First-principles data

transition state of the gas-phase abstraction Rh(Me-amd)(CO)2 + F → Rh(CH3NC(CH3)NCH2)(CO)2 + HF, doublet path; Me-amd: N,N'-dimethylacetamidinate / ωB97X-D3(BJ) / length of the C-H bond being cleaved 1.22 Å / Mayer bond order of the scissile carbon–hydrogen bond 0.70 / r_F–H (forming bond) 1.41 Å / Mayer's bond order for the nascent fluorine-hydrogen bond 0.26
abstraction reaction (EtCp)Ir(CO)2 + NH$_{2}$ -> Ir(cyclo[C(CHCH$_{3}$)CHCHCHCH])(CO)$_{2}$ + NH$_{3}$ (gas phase) / ωB97X-D3(BJ) / r(C–H) of the reacting bond in the first reactant 1.10 Å / Mayer bond order of the first reactant's reacting carbon–hydrogen bond 0.94 / q(Ir) (Hirshfeld, reactant 1) 0.04 e / q(C) at the reaction center of reactant 1 (Hirshfeld) -0.07 e
bimolecular gas-phase abstraction step Br + SiH$_{3}$N(CH$_{3}$)$_{2}$ → SiH$_{3}$N(CH$_{2}$)(CH$_{3}$) + HBr / ωB97X-D3(BJ) / r(C–H) of the reacting bond in the first reactant 1.11 Å / Mayer bond order of the first reactant's reacting carbon–hydrogen bond 0.96 / q(C) at the reaction center of reactant 1 (Hirshfeld) -0.06 e
transition state of the gas-phase abstraction Ir(cod)Cp + CH3 → Ir(cyclo[CH2CH2CHCHCH2CHCHCH])Cp + CH4, doublet path; cod: 1,5-cyclooctadiene / ωB97X-D3(BJ) / length of the C-H bond being cleaved 1.28 Å / Mayer bond order of the scissile carbon–hydrogen bond 0.55 / r_C–H (forming bond) 1.43 Å / Mayer's bond order for the nascent carbon-hydrogen bond 0.49
reactant complex of the gas-phase abstraction Ti(N(CH3)2)2Cl2 + OH → Ti(CH3NCH2)(N(CH3)2)Cl2 + H2O, in the doublet electronic state / ωB97X-D3(BJ) / C-H internuclear distance for the bond broken in going from reactants to products 1.10 Å / C-H MBO (bond broken on reaction) 0.94 / O-H bond distance (bond that forms during the reaction) 2.34 Å / O-H MBO (bond formed on reaction) 0.00
gas-phase abstraction Ru(PhEt)(chd) + F → Ru(cyclo[C(CH2CH2)CHCHCHCHCH])(chd) + HF, PhEt: ethylbenzene, chd: 1,3-cyclohexadiene / ωB97X-D3(BJ) / r(C–H) of the reacting bond in the first reactant 1.10 Å / Mayer bond order of the first reactant's reacting carbon–hydrogen bond 0.97 / q(Ru) (Hirshfeld, reactant 1) 0.32 e / q(C) at the reaction center of reactant 1 (Hirshfeld) -0.12 e
reactant complex of the gas-phase abstraction Ru(dmbd)(CO)3 + Br → Ru(CH3C(CH2)C(CH2)CH2)(CO)3 + HBr, doublet; dmbd: 2,3-dimethylbutadiene / ωB97X-D3(BJ) / C-H internuclear distance for the bond broken in going from reactants to products 1.10 Å / C-H MBO (bond broken on reaction) 0.94 / Br-H bond distance (bond that forms during the reaction) 2.70 Å / Br-H MBO (bond formed on reaction) 0.02
reactant complex of the gas-phase abstraction Mo((CH3)3CN)2Cl2 + CH3 → Mo(CH3C(CH2)(CH3)N)((CH3)3CN)Cl2 + CH4, in the doublet electronic state / ωB97X-D3(BJ) / C-H internuclear distance for the bond broken in going from reactants to products 1.10 Å / C-H MBO (bond broken on reaction) 0.97 / C-H bond distance (bond that forms during the reaction) 4.00 Å / C-H MBO (bond formed on reaction) 0.00
transition state of the gas-phase abstraction Pt(MeCp)(CH3)3 + Br → Pt(cyclo[C(CH2)CHCHCHCH])(CH3)3 + HBr, doublet reaction channel / ωB97X-D3(BJ) / length of the C-H bond being cleaved 1.58 Å / Mayer bond order of the scissile carbon–hydrogen bond 0.29 / r_Br–H (forming bond) 1.54 Å / Mayer's bond order for the nascent bromine-hydrogen bond 0.74